DFT results

| Formula | Case | Method | Remark | Thermochemical onset at 0 K [eV] |
|---|---|---|---|---|
| EI fragmentation CF3OCH3 + e⁻ → [CH3]⁺ + CF3O + 2e⁻ (gas phase) | parent molecule: methyl trifluoromethyl ether | r2SCAN-D4//ωB97X-D3(BJ) | - | 13.91 |
| the gas-phase dissociative ionization e⁻ + ZrCl3(OCH2CF3) → ZrCl2(OCH2CF3)⁺ (rearranged) + Cl + 2 e⁻ | - | PBE0-D3(BJ)//ωB97X-D3(BJ) | not checked against measurements | 11.80 |
| the gas-phase ion-pair formation e⁻ + FeCp(SiH3)(CO) → FeCp(CO)⁺ + SiH3⁻ + e⁻ | - | ωB97M-V//ωB97X-D3(BJ) | not checked against measurements; a ground state's spin is unsure | 7.52 |
| gas-phase dissociative electron attachment e⁻ + CuCp2 → CuCp⁻ + Cp | - | B2GP-PLYP-D3(BJ)//ωB97X-D3(BJ) | not checked against measurements; a structure keeps a stray imaginary mode | 0.66 |
| the gas-phase dissociative ionization e⁻ + CF3CH2CH3 → CH3CHCF3 + H⁺ + 2 e⁻ | parent molecule: 1,1,1-trifluoropropane | B2GP-PLYP-D3(BJ)//ωB97X-D3(BJ) | this method's mean absolute error is over its lab check's limit | 17.78 |
| dissociative attachment process e + CClBrI2 → Br + CClI2⁻ in the gas phase | - | PBE0-D3(BJ)//ωB97X-D3(BJ) | not checked against measurements | -0.08 |
| dissociation of an isolated SiHBr2I molecule into SiHBr2 and I⁻ upon capture of a free electron | - | PBE0-D3(BJ)//ωB97X-D3(BJ) | not checked against measurements | 0.06 |
| the gas-phase ion-pair formation e⁻ + MoO(Me-amd) → Mo(Me-amd)⁺ + O⁻ + e⁻ | Me-amd: N,N'-dimethylacetamidinato | B2GP-PLYP-D3(BJ)//ωB97X-D3(BJ) | not checked against measurements | 11.12 |
| gas-phase dissociative ionization e⁻ + Zn(EtCp) → Zn⁺ + EtCp + 2 e⁻ | - | ωB97M-V//ωB97X-D3(BJ) | not checked against measurements | 9.98 |
| process e⁻ + FeH(CO)3 → FeH(CO)2⁻ + CO (DEA, gas phase) | - | PBE0-D3(BJ)//ωB97X-D3(BJ) | not checked against measurements; the double hybrid and the other functionals disagree | -0.08 |
| gas-phase dissociative ionization e⁻ + Ti(NH2)2(NMe2) → Ti(NH2)(NMe2) + NH2⁺ + 2 e⁻ | - | ωB97M-V//ωB97X-D3(BJ) | not checked against measurements; a structure keeps a stray imaginary mode | 15.21 |
| gas-phase dissociative electron attachment e⁻ + ZnEt(OiPr) → Zn(OiPr)⁻ + C2H5 | - | ωB97M-V//ωB97X-D3(BJ) | not checked against measurements | 1.23 |